aqueous [Si(C6H4O2)2(OH)]⁻, trigonal bipyramidal, singlet, ligand bound by 4 phenolic O; ligand, in any protonation state: catecholate by B3LYP-D4/C-PCM with no outer waters -> shortest bond length from Si to the ligand's phenolic O 1.718 Å, longest bond length from Si to the ligand's phenolic O 1.790 Å, bond length from Si to hydroxide 1.668 Å